DFT results

With rVV10, we obtain for a neutral vacant F site (site 3 of 6) in triclinic NiV2F12 (P-1) (45-atom cell, from the pure elements) (remark: doubtful: a label or description may not fit the structure that was computed) a defect formation enthalpy ΔH_f of 3.12 eV.
Calculations on the neutral C interstitial in tetragonal MgZr3Pd12 (P4/mmm) (32-atom cell, from the pure elements) with PET-OMat-S (machine-learned potential) yield a defect formation enthalpy ΔH_f of 2.34 eV.
With LAK, we obtain for a neutral vacant Ni site (next to 3 Ga, 4 Ni, 3 Sc and 1 Ti) in hexagonal ScTiNi4Ga2 (P-6m2) (32-atom cell, from the pure elements) (remark: doubtful: it includes the strain energy of another functional's geometry) a defect formation enthalpy ΔH_f of 1.05 eV.
Calculations on a neutral vacant Ca site in tetragonal Ca2Pt4Zn3Ga (P-4m2) (30-atom cell, from the pure elements) with DFT (r2SCAN) yield a defect formation enthalpy ΔH_f of 3.68 eV.
With PET-MAD-S 1.6 (machine-learned potential), we obtain for the neutral F interstitial in tetragonal SnGe9Si2 (P-4m2) (48-atom cell, from the pure elements) a defect formation enthalpy ΔH_f of -2.10 eV.
With hybrid DFT (HSE06), we obtain for a neutral vacant H site in rhombohedral TbC3O6H3 (R3m) (26-atom cell, from the pure elements) (remark: doubtful: it includes the strain energy of another functional's geometry) a defect formation enthalpy ΔH_f of 2.05 eV.
With DFT-PBEsol, we obtain for a neutral S vacancy (3-fold site) in RbPS3 (Immm) (40-atom cell, from the pure elements) a defect formation enthalpy ΔH_f of 0.86 eV.
With rVV10, we obtain for a neutral vacant Se site (next to 2 Hf and 1 Ta) in triclinic TiHfTaSe6 (P1) (36-atom cell, from the pure elements) a defect formation enthalpy ΔH_f of 2.51 eV.